Relaxed structures from a DFT study of acetic acid adsorbed on fluorinated rutile GeO2(110), with 5.6 terminal F and 5.6 bridging F per nm²

They can include metastable forms and reference structures, such as a clean host or a free molecule. Learned potentials proposed many of the starting structures, and made any amorphous part.

A slab (C2F24Ge48H4O86), relaxed in r2SCAN+rVV10 with the first 78 atoms held:
164
Lattice="10.6193 0 0 3.3333 10.0826 0 0 0 34" pbc="T T F"
F 0.001 0 5
F 2.326 1.68 5
F 4.652 3.361 5
F 6.977 5.042 5
F 9.302 6.722 5
F 11.627 8.402 5
F 6.473 0.841 5.663
F 8.798 2.521 5.663
F 11.123 4.201 5.662
F 2.83 5.882 5.662
F 5.155 7.562 5.662
F 7.481 9.243 5.663
Ge 0 0.001 6.717
Ge 2.326 1.681 6.717
Ge 4.651 3.361 6.717
Ge 6.977 5.042 6.717
Ge 9.302 6.722 6.717
Ge 11.627 8.403 6.717
O 8.725 0.173 6.83
O 4.22 1.508 6.831
O 11.05 1.853 6.83
O 6.546 3.189 6.831
O 2.756 3.534 6.83
O 8.871 4.869 6.831
O 5.082 5.214 6.83
O 11.197 6.55 6.83
O 7.407 6.895 6.83
O 2.903 8.23 6.83
O 9.733 8.575 6.83
O 5.228 9.91 6.83
Ge 5.31 0.001 6.934
Ge 7.635 1.681 6.933
Ge 9.961 3.361 6.933
Ge 1.667 5.042 6.933
Ge 3.992 6.722 6.933
Ge 6.318 8.403 6.933
O 6.473 0.841 8.081
O 8.798 2.521 8.082
O 11.123 4.201 8.081
O 2.829 5.882 8.081
O 5.155 7.562 8.081
O 7.48 9.243 8.081
O 0.001 0 8.687
O 2.326 1.681 8.687
O 4.651 3.361 8.687
O 6.977 5.042 8.687
O 9.302 6.722 8.687
O 11.628 8.402 8.687
Ge 1.163 0.841 9.883
Ge 3.489 2.521 9.883
Ge 5.814 4.201 9.883
Ge 8.139 5.882 9.883
Ge 10.465 7.562 9.883
Ge 12.79 9.243 9.883
O 8.341 0.704 9.957
Ge 6.473 0.841 10.008
O 4.604 0.977 9.957
O 10.666 2.385 9.957
Ge 8.798 2.521 10.009
O 6.93 2.657 9.957
O 2.373 4.065 9.957
Ge 11.123 4.201 10.009
O 9.255 4.338 9.958
O 4.698 5.745 9.957
Ge 2.83 5.882 10.008
O 11.581 6.018 9.957
O 7.023 7.426 9.957
Ge 5.155 7.562 10.008
O 3.287 7.699 9.958
O 9.349 9.106 9.957
Ge 7.481 9.243 10.008
O 5.612 9.379 9.957
O 0 0.001 11.112
O 2.326 1.681 11.112
O 4.651 3.361 11.112
O 6.976 5.042 11.112
O 9.302 6.722 11.112
O 11.627 8.403 11.112
O 6.473 0.841 11.885
O 8.798 2.52 11.885
O 11.124 4.199 11.885
O 2.831 5.881 11.884
O 5.156 7.562 11.884
O 7.48 9.243 11.885
Ge 0 0 12.987
O 8.751 0.136 13.042
O 4.194 1.545 13.039
Ge 2.326 1.68 12.988
O 11.076 1.817 13.041
O 6.519 3.225 13.039
Ge 4.652 3.361 12.987
O 2.783 3.497 13.04
O 8.846 4.905 13.039
Ge 6.977 5.042 12.987
O 5.108 5.178 13.04
O 11.172 6.584 13.034
Ge 9.304 6.723 12.992
O 7.435 6.858 13.042
O 2.876 8.265 13.039
Ge 11.626 8.401 12.992
O 9.759 8.539 13.037
O 5.202 9.947 13.039
Ge 5.311 0 13.113
Ge 7.635 1.68 13.113
Ge 9.96 3.361 13.113
Ge 1.666 5.041 13.109
Ge 3.993 6.723 13.109
Ge 6.319 8.403 13.113
O 6.472 0.84 14.309
O 8.798 2.522 14.308
O 11.124 4.204 14.309
O 2.828 5.883 14.306
O 5.153 7.563 14.307
O 7.481 9.243 14.309
O 2.326 1.68 14.914
O 4.652 3.36 14.914
O 6.979 5.04 14.912
O 9.313 6.722 14.915
O 11.625 8.394 14.916
O 3.334 10.078 14.913
Ge 1.163 0.838 16.061
Ge 3.491 2.517 16.059
Ge 5.816 4.2 16.06
Ge 8.141 5.884 16.055
Ge 10.466 7.561 16.091
Ge 12.787 9.242 16.058
O 8.367 0.673 16.16
O 4.579 1.011 16.166
O 10.694 2.346 16.165
O 6.904 2.695 16.166
O 2.401 4.029 16.163
O 9.233 4.37 16.168
O 4.724 5.706 16.162
O 11.56 6.052 16.186
O 7.045 7.391 16.158
O 3.261 7.727 16.172
O 9.376 9.069 16.174
O 5.584 9.415 16.167
Ge 6.474 0.839 16.28
Ge 8.798 2.521 16.276
Ge 11.123 4.199 16.275
Ge 2.833 5.879 16.261
Ge 5.156 7.562 16.275
Ge 7.481 9.24 16.28
F 0.001 0 17.33
F 2.328 1.683 17.332
F 4.649 3.36 17.332
F 6.975 5.042 17.328
F 9.272 6.711 17.32
F 11.645 8.427 17.325
F 6.472 0.85 17.996
F 8.802 2.521 17.995
F 11.146 4.184 17.997
F 2.863 5.851 17.996
F 5.155 7.554 17.994
F 7.471 9.244 17.996
O 10.783 7.031 19.45
H 1.881 5.524 19.553
O 12.116 5.532 20.448
C 11.093 6.393 20.432
H 9.61 7.215 21.714
C 10.393 6.465 21.752
H 9.968 5.489 21.987
H 11.109 6.701 22.54

A slab (C2F24Ge48H4O86), relaxed in r2SCAN+rVV10 with the first 78 atoms held:
164
Lattice="10.6193 0 0 3.3333 10.0826 0 0 0 34" pbc="T T F"
F 0.001 0 5
F 2.326 1.68 5
F 4.652 3.361 5
F 6.977 5.042 5
F 9.302 6.722 5
F 11.627 8.402 5
F 6.473 0.841 5.663
F 8.798 2.521 5.663
F 11.123 4.201 5.662
F 2.83 5.882 5.662
F 5.155 7.562 5.662
F 7.481 9.243 5.663
Ge 0 0.001 6.717
Ge 2.326 1.681 6.717
Ge 4.651 3.361 6.717
Ge 6.977 5.042 6.717
Ge 9.302 6.722 6.717
Ge 11.627 8.403 6.717
O 8.725 0.173 6.83
O 4.22 1.508 6.831
O 11.05 1.853 6.83
O 6.546 3.189 6.831
O 2.756 3.534 6.83
O 8.871 4.869 6.831
O 5.082 5.214 6.83
O 11.197 6.55 6.83
O 7.407 6.895 6.83
O 2.903 8.23 6.83
O 9.733 8.575 6.83
O 5.228 9.91 6.83
Ge 5.31 0.001 6.934
Ge 7.635 1.681 6.933
Ge 9.961 3.361 6.933
Ge 1.667 5.042 6.933
Ge 3.992 6.722 6.933
Ge 6.318 8.403 6.933
O 6.473 0.841 8.081
O 8.798 2.521 8.082
O 11.123 4.201 8.081
O 2.829 5.882 8.081
O 5.155 7.562 8.081
O 7.48 9.243 8.081
O 0.001 0 8.687
O 2.326 1.681 8.687
O 4.651 3.361 8.687
O 6.977 5.042 8.687
O 9.302 6.722 8.687
O 11.628 8.402 8.687
Ge 1.163 0.841 9.883
Ge 3.489 2.521 9.883
Ge 5.814 4.201 9.883
Ge 8.139 5.882 9.883
Ge 10.465 7.562 9.883
Ge 12.79 9.243 9.883
O 8.341 0.704 9.957
Ge 6.473 0.841 10.008
O 4.604 0.977 9.957
O 10.666 2.385 9.957
Ge 8.798 2.521 10.009
O 6.93 2.657 9.957
O 2.373 4.065 9.957
Ge 11.123 4.201 10.009
O 9.255 4.338 9.958
O 4.698 5.745 9.957
Ge 2.83 5.882 10.008
O 11.581 6.018 9.957
O 7.023 7.426 9.957
Ge 5.155 7.562 10.008
O 3.287 7.699 9.958
O 9.349 9.106 9.957
Ge 7.481 9.243 10.008
O 5.612 9.379 9.957
O 0 0.001 11.112
O 2.326 1.681 11.112
O 4.651 3.361 11.112
O 6.976 5.042 11.112
O 9.302 6.722 11.112
O 11.627 8.403 11.112
O 6.473 0.841 11.884
O 8.798 2.52 11.885
O 11.124 4.201 11.885
O 2.828 5.882 11.884
O 5.154 7.563 11.884
O 7.481 9.245 11.884
Ge 0 0.001 12.987
O 8.751 0.136 13.039
O 4.194 1.545 13.041
Ge 2.326 1.681 12.987
O 11.077 1.817 13.039
O 6.519 3.226 13.041
Ge 4.651 3.362 12.987
O 2.783 3.498 13.039
O 8.845 4.905 13.037
Ge 6.978 5.043 12.992
O 5.108 5.178 13.039
O 11.169 6.586 13.041
Ge 9.3 6.721 12.992
O 7.432 6.86 13.035
O 2.876 8.266 13.04
Ge 11.626 8.402 12.986
O 9.758 8.538 13.039
O 5.202 9.946 13.04
Ge 5.311 0 13.112
Ge 7.635 1.681 13.113
Ge 9.96 3.362 13.113
Ge 1.666 5.041 13.113
Ge 3.991 6.721 13.109
Ge 6.319 8.403 13.108
O 6.473 0.839 14.307
O 8.798 2.521 14.309
O 11.123 4.201 14.309
O 2.832 5.881 14.307
O 5.157 7.562 14.305
O 7.48 9.241 14.308
O 10.618 0.001 14.913
O 2.326 1.682 14.914
O 4.65 3.365 14.913
O 6.98 5.049 14.916
O 9.292 6.721 14.915
O 11.625 8.404 14.912
Ge 1.161 0.844 16.058
Ge 3.489 2.523 16.061
Ge 5.817 4.202 16.057
Ge 8.138 5.883 16.091
Ge 10.463 7.56 16.055
Ge 12.788 9.244 16.06
O 8.367 0.666 16.166
O 4.576 1.014 16.165
O 10.692 2.35 16.165
O 6.904 2.688 16.16
O 2.4 4.029 16.166
O 9.228 4.375 16.175
O 4.723 5.717 16.171
O 11.559 6.053 16.158
O 7.044 7.392 16.184
O 3.261 7.737 16.163
O 9.37 9.073 16.168
O 5.584 9.415 16.162
Ge 6.473 0.841 16.276
Ge 8.796 2.522 16.28
Ge 11.123 4.203 16.28
Ge 2.829 5.882 16.275
Ge 5.152 7.564 16.261
Ge 7.481 9.245 16.273
F 0.002 0.001 17.332
F 2.323 1.678 17.332
F 4.651 3.361 17.33
F 6.958 5.017 17.324
F 9.331 6.733 17.32
F 11.629 8.402 17.328
F 6.468 0.839 17.995
F 8.799 2.51 17.996
F 11.133 4.199 17.996
F 2.83 5.888 17.994
F 5.128 7.591 17.995
F 7.457 9.258 17.997
O 7.835 6.372 19.457
H 6.172 7.943 19.542
C 7.495 6.977 20.45
O 6.511 7.883 20.452
H 8.858 6.024 21.775
C 8.115 6.814 21.803
H 8.58 7.755 22.1
H 7.344 6.59 22.54

A slab (C2F24Ge48H4O86), relaxed in r2SCAN+rVV10 with the first 78 atoms held:
164
Lattice="10.6193 0 0 3.3333 10.0826 0 0 0 34" pbc="T T F"
F 0.001 0 5
F 2.326 1.68 5
F 4.652 3.361 5
F 6.977 5.042 5
F 9.302 6.722 5
F 11.627 8.402 5
F 6.473 0.841 5.663
F 8.798 2.521 5.663
F 11.123 4.201 5.662
F 2.83 5.882 5.662
F 5.155 7.562 5.662
F 7.481 9.243 5.663
Ge 0 0.001 6.717
Ge 2.326 1.681 6.717
Ge 4.651 3.361 6.717
Ge 6.977 5.042 6.717
Ge 9.302 6.722 6.717
Ge 11.627 8.403 6.717
O 8.725 0.173 6.83
O 4.22 1.508 6.831
O 11.05 1.853 6.83
O 6.546 3.189 6.831
O 2.756 3.534 6.83
O 8.871 4.869 6.831
O 5.082 5.214 6.83
O 11.197 6.55 6.83
O 7.407 6.895 6.83
O 2.903 8.23 6.83
O 9.733 8.575 6.83
O 5.228 9.91 6.83
Ge 5.31 0.001 6.934
Ge 7.635 1.681 6.933
Ge 9.961 3.361 6.933
Ge 1.667 5.042 6.933
Ge 3.992 6.722 6.933
Ge 6.318 8.403 6.933
O 6.473 0.841 8.081
O 8.798 2.521 8.082
O 11.123 4.201 8.081
O 2.829 5.882 8.081
O 5.155 7.562 8.081
O 7.48 9.243 8.081
O 0.001 0 8.687
O 2.326 1.681 8.687
O 4.651 3.361 8.687
O 6.977 5.042 8.687
O 9.302 6.722 8.687
O 11.628 8.402 8.687
Ge 1.163 0.841 9.883
Ge 3.489 2.521 9.883
Ge 5.814 4.201 9.883
Ge 8.139 5.882 9.883
Ge 10.465 7.562 9.883
Ge 12.79 9.243 9.883
O 8.341 0.704 9.957
Ge 6.473 0.841 10.008
O 4.604 0.977 9.957
O 10.666 2.385 9.957
Ge 8.798 2.521 10.009
O 6.93 2.657 9.957
O 2.373 4.065 9.957
Ge 11.123 4.201 10.009
O 9.255 4.338 9.958
O 4.698 5.745 9.957
Ge 2.83 5.882 10.008
O 11.581 6.018 9.957
O 7.023 7.426 9.957
Ge 5.155 7.562 10.008
O 3.287 7.699 9.958
O 9.349 9.106 9.957
Ge 7.481 9.243 10.008
O 5.612 9.379 9.957
O 0 0.001 11.112
O 2.326 1.681 11.112
O 4.651 3.361 11.112
O 6.976 5.042 11.112
O 9.302 6.722 11.112
O 11.627 8.403 11.112
O 6.473 0.841 11.885
O 8.798 2.52 11.885
O 11.125 4.2 11.885
O 2.831 5.881 11.885
O 5.155 7.561 11.885
O 7.481 9.243 11.885
Ge 0 0 12.988
O 8.752 0.137 13.041
O 4.194 1.544 13.039
Ge 2.326 1.68 12.988
O 11.077 1.817 13.041
O 6.519 3.224 13.038
Ge 4.651 3.36 12.989
O 2.783 3.497 13.041
O 8.845 4.905 13.038
Ge 6.976 5.041 12.986
O 5.108 5.177 13.041
O 11.172 6.585 13.035
Ge 9.304 6.722 12.989
O 7.434 6.857 13.041
O 2.877 8.266 13.038
Ge 11.628 8.402 12.99
O 9.76 8.539 13.038
O 5.202 9.947 13.039
Ge 5.311 0 13.112
Ge 7.635 1.68 13.114
Ge 9.96 3.361 13.11
Ge 1.669 5.043 13.111
Ge 3.992 6.722 13.114
Ge 6.318 8.402 13.111
O 6.472 0.841 14.31
O 8.798 2.522 14.309
O 11.123 4.203 14.307
O 2.828 5.882 14.311
O 5.154 7.564 14.307
O 7.481 9.243 14.308
O 2.327 1.678 14.915
O 4.652 3.358 14.916
O 6.978 5.035 14.91
O 9.31 6.721 14.91
O 11.629 8.398 14.914
O 3.334 10.081 14.916
Ge 8.138 5.881 16.048
Ge 1.164 0.837 16.062
Ge 3.489 2.518 16.062
Ge 5.815 4.2 16.064
Ge 10.469 7.563 16.074
Ge 12.79 9.241 16.064
O 8.369 0.672 16.166
O 4.578 1.009 16.171
O 10.695 2.349 16.167
O 6.904 2.693 16.169
O 2.395 4.026 16.168
O 9.234 4.373 16.168
O 4.727 5.707 16.162
O 11.554 6.05 16.179
O 7.047 7.389 16.154
O 3.265 7.732 16.171
O 9.377 9.069 16.168
O 5.588 9.414 16.17
Ge 6.475 0.839 16.281
Ge 8.798 2.52 16.277
Ge 11.125 4.199 16.264
Ge 2.832 5.881 16.285
Ge 5.156 7.56 16.276
Ge 7.482 9.239 16.275
F 0.004 0.003 17.333
F 2.326 1.679 17.335
F 4.648 3.359 17.334
F 6.978 5.042 17.327
F 9.277 6.718 17.311
F 11.64 8.413 17.324
F 6.471 0.844 17.998
F 8.807 2.531 17.997
F 11.126 4.186 17.998
F 2.845 5.862 17.999
F 5.17 7.554 17.995
F 7.485 9.227 17.995
H 10.011 4.953 19.363
O 10.651 7.149 19.605
O 9.297 5.38 19.869
C 9.632 6.672 20.048
H 7.707 7.541 20.154
C 8.581 7.424 20.8
H 8.955 8.405 21.072
H 8.264 6.864 21.679

A slab (C2F24Ge48H4O86), relaxed in r2SCAN+rVV10 with the first 78 atoms held:
164
Lattice="10.6193 0 0 3.3333 10.0826 0 0 0 34" pbc="T T F"
F 0.001 0 5
F 2.326 1.68 5
F 4.652 3.361 5
F 6.977 5.042 5
F 9.302 6.722 5
F 11.627 8.402 5
F 6.473 0.841 5.663
F 8.798 2.521 5.663
F 11.123 4.201 5.662
F 2.83 5.882 5.662
F 5.155 7.562 5.662
F 7.481 9.243 5.663
Ge 0 0.001 6.717
Ge 2.326 1.681 6.717
Ge 4.651 3.361 6.717
Ge 6.977 5.042 6.717
Ge 9.302 6.722 6.717
Ge 11.627 8.403 6.717
O 8.725 0.173 6.83
O 4.22 1.508 6.831
O 11.05 1.853 6.83
O 6.546 3.189 6.831
O 2.756 3.534 6.83
O 8.871 4.869 6.831
O 5.082 5.214 6.83
O 11.197 6.55 6.83
O 7.407 6.895 6.83
O 2.903 8.23 6.83
O 9.733 8.575 6.83
O 5.228 9.91 6.83
Ge 5.31 0.001 6.934
Ge 7.635 1.681 6.933
Ge 9.961 3.361 6.933
Ge 1.667 5.042 6.933
Ge 3.992 6.722 6.933
Ge 6.318 8.403 6.933
O 6.473 0.841 8.081
O 8.798 2.521 8.082
O 11.123 4.201 8.081
O 2.829 5.882 8.081
O 5.155 7.562 8.081
O 7.48 9.243 8.081
O 0.001 0 8.687
O 2.326 1.681 8.687
O 4.651 3.361 8.687
O 6.977 5.042 8.687
O 9.302 6.722 8.687
O 11.628 8.402 8.687
Ge 1.163 0.841 9.883
Ge 3.489 2.521 9.883
Ge 5.814 4.201 9.883
Ge 8.139 5.882 9.883
Ge 10.465 7.562 9.883
Ge 12.79 9.243 9.883
O 8.341 0.704 9.957
Ge 6.473 0.841 10.008
O 4.604 0.977 9.957
O 10.666 2.385 9.957
Ge 8.798 2.521 10.009
O 6.93 2.657 9.957
O 2.373 4.065 9.957
Ge 11.123 4.201 10.009
O 9.255 4.338 9.958
O 4.698 5.745 9.957
Ge 2.83 5.882 10.008
O 11.581 6.018 9.957
O 7.023 7.426 9.957
Ge 5.155 7.562 10.008
O 3.287 7.699 9.958
O 9.349 9.106 9.957
Ge 7.481 9.243 10.008
O 5.612 9.379 9.957
O 0 0.001 11.112
O 2.326 1.681 11.112
O 4.651 3.361 11.112
O 6.976 5.042 11.112
O 9.302 6.722 11.112
O 11.627 8.403 11.112
O 6.473 0.84 11.884
O 8.798 2.519 11.885
O 11.125 4.2 11.884
O 2.831 5.882 11.884
O 5.155 7.562 11.885
O 7.481 9.243 11.885
Ge 0 0 12.987
O 8.751 0.136 13.041
O 4.194 1.544 13.039
Ge 2.326 1.68 12.987
O 11.077 1.817 13.04
O 6.52 3.225 13.039
Ge 4.652 3.361 12.987
O 2.783 3.497 13.04
O 8.847 4.904 13.034
Ge 6.979 5.042 12.992
O 5.109 5.178 13.042
O 11.17 6.585 13.038
Ge 9.301 6.72 12.992
O 7.434 6.858 13.037
O 2.876 8.266 13.039
Ge 11.627 8.402 12.987
O 9.759 8.538 13.042
O 5.202 9.947 13.039
Ge 5.31 -0.001 13.113
Ge 7.635 1.68 13.112
Ge 9.96 3.36 13.109
Ge 1.668 5.043 13.109
Ge 3.994 6.722 13.113
Ge 6.318 8.402 13.113
O 6.472 0.842 14.307
O 8.798 2.523 14.309
O 11.122 4.202 14.306
O 2.827 5.883 14.307
O 5.156 7.563 14.309
O 7.48 9.242 14.309
O 0.001 -0.001 14.914
O 2.327 1.679 14.913
O 4.654 3.359 14.912
O 6.987 5.041 14.915
O 9.299 6.713 14.916
O 11.629 8.398 14.913
Ge 1.166 0.837 16.059
Ge 3.491 2.519 16.06
Ge 5.816 4.203 16.055
Ge 8.141 5.88 16.091
Ge 10.461 7.561 16.057
Ge 12.79 9.24 16.061
O 8.369 0.666 16.165
O 4.579 1.014 16.166
O 10.695 2.348 16.163
O 6.908 2.69 16.168
O 2.399 4.026 16.162
O 9.235 4.371 16.186
O 4.719 5.71 16.158
O 11.556 6.046 16.172
O 7.051 7.388 16.174
O 3.259 7.734 16.167
O 9.375 9.075 16.159
O 5.587 9.413 16.166
Ge 6.473 0.84 16.276
Ge 8.798 2.518 16.274
Ge 11.127 4.199 16.261
Ge 2.831 5.881 16.275
Ge 5.156 7.56 16.28
Ge 7.482 9.241 16.28
F 0.003 0.002 17.332
F 2.324 1.679 17.332
F 4.649 3.361 17.328
F 6.947 5.03 17.32
F 9.321 6.746 17.324
F 11.628 8.402 17.33
F 6.477 0.841 17.994
F 8.82 2.504 17.997
F 11.155 4.172 17.996
F 2.83 5.874 17.994
F 5.146 7.564 17.996
F 7.48 9.252 17.996
H 10.147 3.837 19.548
O 8.447 5.367 19.453
O 9.779 3.864 20.448
C 8.768 4.739 20.438
H 7.35 5.628 21.75
C 8.092 4.837 21.77
H 7.614 3.883 21.997
H 8.83 5.021 22.551

A slab (C2F24Ge48H4O86), relaxed in r2SCAN+rVV10 with the first 78 atoms held:
164
Lattice="10.6193 0 0 3.3333 10.0826 0 0 0 34" pbc="T T F"
F 0.001 0 5
F 2.326 1.68 5
F 4.652 3.361 5
F 6.977 5.042 5
F 9.302 6.722 5
F 11.627 8.402 5
F 6.473 0.841 5.663
F 8.798 2.521 5.663
F 11.123 4.201 5.662
F 2.83 5.882 5.662
F 5.155 7.562 5.662
F 7.481 9.243 5.663
Ge 0 0.001 6.717
Ge 2.326 1.681 6.717
Ge 4.651 3.361 6.717
Ge 6.977 5.042 6.717
Ge 9.302 6.722 6.717
Ge 11.627 8.403 6.717
O 8.725 0.173 6.83
O 4.22 1.508 6.831
O 11.05 1.853 6.83
O 6.546 3.189 6.831
O 2.756 3.534 6.83
O 8.871 4.869 6.831
O 5.082 5.214 6.83
O 11.197 6.55 6.83
O 7.407 6.895 6.83
O 2.903 8.23 6.83
O 9.733 8.575 6.83
O 5.228 9.91 6.83
Ge 5.31 0.001 6.934
Ge 7.635 1.681 6.933
Ge 9.961 3.361 6.933
Ge 1.667 5.042 6.933
Ge 3.992 6.722 6.933
Ge 6.318 8.403 6.933
O 6.473 0.841 8.081
O 8.798 2.521 8.082
O 11.123 4.201 8.081
O 2.829 5.882 8.081
O 5.155 7.562 8.081
O 7.48 9.243 8.081
O 0.001 0 8.687
O 2.326 1.681 8.687
O 4.651 3.361 8.687
O 6.977 5.042 8.687
O 9.302 6.722 8.687
O 11.628 8.402 8.687
Ge 1.163 0.841 9.883
Ge 3.489 2.521 9.883
Ge 5.814 4.201 9.883
Ge 8.139 5.882 9.883
Ge 10.465 7.562 9.883
Ge 12.79 9.243 9.883
O 8.341 0.704 9.957
Ge 6.473 0.841 10.008
O 4.604 0.977 9.957
O 10.666 2.385 9.957
Ge 8.798 2.521 10.009
O 6.93 2.657 9.957
O 2.373 4.065 9.957
Ge 11.123 4.201 10.009
O 9.255 4.338 9.958
O 4.698 5.745 9.957
Ge 2.83 5.882 10.008
O 11.581 6.018 9.957
O 7.023 7.426 9.957
Ge 5.155 7.562 10.008
O 3.287 7.699 9.958
O 9.349 9.106 9.957
Ge 7.481 9.243 10.008
O 5.612 9.379 9.957
O 0 0.001 11.112
O 2.326 1.681 11.112
O 4.651 3.361 11.112
O 6.976 5.042 11.112
O 9.302 6.722 11.112
O 11.627 8.403 11.112
O 6.473 0.83 11.882
O 8.802 2.514 11.881
O 11.134 4.198 11.882
O 2.824 5.886 11.883
O 5.152 7.566 11.883
O 7.479 9.249 11.883
Ge 0.001 -0.001 12.986
O 8.75 0.135 13.042
O 4.2 1.55 13.049
Ge 2.331 1.683 12.988
O 11.079 1.818 13.042
O 6.522 3.215 13.02
Ge 4.66 3.366 13.003
O 8.854 4.9 13.021
Ge 6.977 5.041 12.991
O 5.101 5.179 13.026
O 11.164 6.582 13.049
Ge 9.295 6.715 13.001
O 7.434 6.865 13.027
O 2.873 8.266 13.041
Ge 11.624 8.399 12.988
O 5.203 9.95 13.041
Ge 7.63 1.676 13.098
Ge 9.966 3.364 13.096
O 2.79 3.5 13.053
Ge 1.67 5.043 13.111
Ge 3.992 6.721 13.108
Ge 6.32 8.403 13.108
O 9.755 8.532 13.053
Ge 8.642 10.081 13.113
O 6.481 0.832 14.308
O 8.806 2.511 14.292
O 11.129 4.192 14.305
O 2.818 5.892 14.305
O 5.146 7.574 14.302
O 7.475 9.256 14.305
O 0.001 -0.001 14.914
O 2.337 1.687 14.919
O 4.693 3.378 14.947
O 6.981 5.032 14.858
O 9.274 6.689 14.945
O 11.618 8.396 14.92
Ge 1.173 0.837 16.056
Ge 3.514 2.535 16.057
Ge 5.869 4.248 16.13
O 4.69 5.738 16.145
Ge 8.075 5.846 16.119
O 7.033 7.431 16.143
Ge 10.444 7.544 16.057
Ge 12.791 9.233 16.059
O 8.387 0.663 16.195
O 4.587 1.01 16.182
O 10.694 2.329 16.182
Ge 8.805 2.512 16.208
O 6.937 2.651 16.174
O 2.4 4.031 16.171
O 9.26 4.331 16.177
O 11.552 6.044 16.18
O 3.255 7.745 16.183
O 9.373 9.07 16.172
O 5.579 9.424 16.184
Ge 6.478 0.833 16.274
Ge 11.133 4.192 16.261
Ge 2.828 5.887 16.271
Ge 5.157 7.559 16.262
Ge 7.477 9.245 16.27
F 2.335 1.689 17.333
O 6.974 5.053 17.306
F 11.617 8.395 17.335
F 3.338 10.08 17.341
F 4.641 3.351 17.358
F 9.312 6.731 17.358
F 6.49 0.83 18.006
F 8.835 2.485 18.03
F 11.122 4.165 17.999
F 2.825 5.881 18.001
F 5.148 7.569 18.003
F 7.485 9.232 18.003
H 8.799 3.589 18.848
O 8.665 4.495 19.371
H 6.216 6.406 19.419
F 6.611 3.801 19.618
C 7.481 4.766 19.628
C 7.023 6.074 20.081
H 7.838 6.79 20.061
H 6.604 5.973 21.085
